DFT results

Task: estimate the RPBE on r2SCAN geometries result for the recoil ejection of Ti from the surface of initially bare TiN(100), then modified (N replaced by 3 Cl: 2.8 per nm²) (kick along the outward normal to the Ti atom, which has 1 Ti-N and 4 Ti-Cl bonds to the surface and lies 0.48 Å below the highest atom, 0.71 nm² cell at 0 K) (remark: not checked against measurements; the free atom's calculated spin isn't the real one's).
Answer: vertical dissociation energy for removing a neutral titanium atom at fixed geometry 9.35 eV

Task: estimate the r2SCAN+rVV10 on r2SCAN geometries result for the recoil ejection of H from the surface of germanium (100) (clean p(2×2) asymmetric-dimer starting surface, HF uptake 0.8 nm⁻²) (kick along the outward normal to the H atom, which has 1 H-Ge bond to the surface and lies 0.14 Å below the highest atom, 1.28 nm² cell at 0 K) (remark: the same calculation in r2SCAN missed its lab check on differences between elements' cohesive energies).
Answer: vertical dissociation energy for removing a neutral hydrogen atom at fixed geometry 3.14 eV

Task: estimate the r2SCAN+rVV10 on r2SCAN geometries result for the recoil ejection of Si from the surface of Si$_{0.5}$Ge$_{0.5}$(100)-(2×1) with one H per dimer atom and 6.5 F per nm² substituted for H (kick along the outward normal to the Si atom and not to its ligands, which has 3 Si-F and 1 Si-Ge bonds to the surface or its ligands and lies 0.98 Å below the highest atom, 1.22 nm² cell at 0 K) (remark: not checked against measurements).
Answer: vertical dissociation energy for removing a neutral silicon atom at fixed geometry 18.17 eV

Task: estimate the PBEsol on r2SCAN geometries result for the recoil ejection of OH from the surface of initially bare amorphous HfO2, then modified (added HF: 2.5 per nm²) (kick along the outward normal to the group OH as a whole, which has 3 O-Hf bonds to the surface and whose O lies 1.76 Å below the highest atom, 1.19 nm² cell at 0 K) (remark: not checked against measurements; a learned potential made the glass).
Answer: energy to remove a neutral OH fragment to infinity without any relaxation 6.50 eV

Q: What does r2SCAN+rVV10 on r2SCAN geometries give for the recoil ejection of O from the surface of bare anatase TiO2(001) (kick along the outward normal to the O atom, which has 2 O-Ti bonds to the surface and lies 0.01 Å below the highest atom, 1.28 nm² cell at 0 K) (remark: not checked against measurements)?
A: The vertical dissociation energy for removing a neutral oxygen atom at fixed geometry is 8.76 eV.

Task: estimate the PBEsol on r2SCAN geometries result for the recoil ejection of F from the surface of rearranged form of amorphous InGaZnO4 with OH, then modified (added HF: 5.2 per nm²) (kick along the outward normal to the F atom, which has 1 F-Zn bond to the surface and lies 0.69 Å below the highest atom, 1.16 nm² cell at 0 K) (remark: not checked against measurements; a learned potential made the glass).
Answer: vertical dissociation energy for removing a neutral fluorine atom at fixed geometry 6.06 eV